Simulation summary

| Compound | Symmetry | Theory | Remark | Total energy with respect to the R3m structure [meV atom⁻¹] |
|---|---|---|---|---|
| rock-salt SiC | Fm-3m | rSCAN | doubtful: it includes the strain energy of another functional's geometry | 822.8 |